Computed values

1. ScU3Cu8Si8 [I4mm], +4.5% biaxial strain in the (001) plane: r2SCAN meta-GGA mean density of states in a window of roughly ±0.4 eV centred on E<sub>F</sub> 0.563 states/eV per atom, spin polarisation near the Fermi level 41.90 %, highest spin magnetic moment among all atomic sites 2.289 μ_B, energy relative to the unstrained structure 29.34 meV per atom, avg. in-plane stress (+ = tension) 6.219 GPa
2. Zr<sub>4</sub>NiGa [P4/mcc], under an applied pressure of 9 GPa: rev-vdW-DF2 mean density of states in a window of roughly ±0.4 eV centred on E<sub>F</sub> 1.159 states/eV per atom
3. RuIr<sub>2</sub>Co [Pmmm], parallel (FM) spin order: BEEF-vdW mean density of states in a window of roughly ±0.4 eV centred on E<sub>F</sub> 1.195 states/eV per atom, spin polarisation near the Fermi level -16.07 %, highest spin magnetic moment among all atomic sites 1.381 μ_B
4. Sn<sub>2</sub>In<sub>2</sub>Te<sub>5</sub> [P3m1], P3m1 ordering, 21% unlike pairs: HSE06 hybrid DFT mean density of states in a window of roughly ±0.4 eV centred on E<sub>F</sub> 0.297 states/eV per atom